Computed values

Fm-3m ZrB12(111) on P6322 BaAl2O4(0001)
functional: r2SCAN+rVV10
remark: this method failed a lab check: work of separation
work of separation (WoS): 2.06 J m⁻²

AgMg(110)/TiB(210) interface
functional: r2SCAN+rVV10
interfacial cleavage energy: 2.38 J m⁻²
W_adh (upper limit 2 × metal surface energy): 2.18 J m⁻²
equilibrium wetting angle θeq: 0 °
equilibrium interface separation deq: 1.97 Å

Ba₃SiO₅(001) (I4/mcm) on top of WO₃(001) (P4/nmm)
functional: r2SCAN+rVV10
work of separation (WoS): 1.42 J m⁻²
shortest nearest-neighbor distance across the interface: 1.86 Å
potential step due to the interface dipole: -4.33 eV

Co(0001) (P6₃/mmc) on top of WS₂(0001) (P6₃/mmc)
functional: r2SCAN+rVV10
remark: this method failed a lab check: work of separation
work of separation (WoS): 0.95 J m⁻²

Pmc21 AlGaN2(100) [wurtzite (11-20)] on Pmc21 InGaN2(010) [wurtzite (10-10)]
functional: r2SCAN+rVV10
work of separation (WoS): 2.05 J m⁻²
shortest nearest-neighbor distance across the interface: 1.55 Å
potential step due to the interface dipole: -0.27 eV

ZnSb(100) (Pbca) on top of Sr₃Ti₂O₇(001) (I4/mmm)
functional: r2SCAN+rVV10
work of separation (WoS): 0.41 J m⁻²
shortest nearest-neighbor distance across the interface: 2.14 Å
potential step due to the interface dipole: 2.13 eV

PaAs(100) (Fm-3m) on top of LaP(100) (Fm-3m)
functional: r2SCAN+rVV10
remark: this method failed a lab check: work of separation
work of separation (WoS): 2.26 J m⁻²

Ni(111)/Si-terminated Mo₃Si(110) interface
functional: r2SCAN+rVV10
remark: this method failed its lab check
interfacial cleavage energy: 4.05 J m⁻²
W_adh (upper limit 2 × metal surface energy): 4.05 J m⁻²
equilibrium wetting angle θeq: 50 °

Pm-3m MgPd(100) on Aea2 Si2CN4(100)
functional: r2SCAN+rVV10
remark: this method failed a lab check: work of separation
work of separation (WoS): 1.40 J m⁻²

F-43m SiC(110) on F-43m ScNiBi(110)
functional: r2SCAN+rVV10
work of separation (WoS): 2.58 J m⁻²
shortest nearest-neighbor distance across the interface: 2.02 Å
potential step due to the interface dipole: 1.08 eV

Cu₂ZnGeSe₄(001) (I-42m) on top of AlInP₂(001) (P-4m2) [zincblende (100)]
functional: r2SCAN+rVV10
work of separation (WoS): 1.55 J m⁻²
shortest nearest-neighbor distance across the interface: 2.24 Å
potential step due to the interface dipole: -0.37 eV

Os(0001)/β-silicon nitride-structured Si₃N₄(0001) interface
functional: r2SCAN+rVV10
remark: this method failed its lab check
interfacial cleavage energy: 3.17 J m⁻²
W_adh (upper limit 2 × metal surface energy): 3.17 J m⁻²
equilibrium wetting angle θeq: 98 °

TiAl(110) (P4/mmm) on top of BaZnOS(010) (Cmcm)
functional: r2SCAN+rVV10
remark: this method failed a lab check: work of separation
work of separation (WoS): 0.97 J m⁻²

HfSiO₄(100) (I4₁/amd) on top of PbSe(110) (Fm-3m)
functional: r2SCAN+rVV10
work of separation (WoS): 0.97 J m⁻²
shortest nearest-neighbor distance across the interface: 2.33 Å
potential step due to the interface dipole: 0.66 eV

Sc₂O₂S(0001) (P6₃/mmc) on top of SnO₂(110) (P4₂/mnm)
functional: r2SCAN+rVV10
work of separation (WoS): 0.86 J m⁻²
shortest nearest-neighbor distance across the interface: 2.18 Å
potential step due to the interface dipole: -0.44 eV

Co(0001)/ZnWO₄(010) interface
functional: r2SCAN+rVV10
remark: this method failed a lab check: a work of adhesion's change between two substrates
interfacial cleavage energy: 1.07 J m⁻²
W_adh (upper limit 2 × metal surface energy): 1.07 J m⁻²
equilibrium wetting angle θeq: 126 °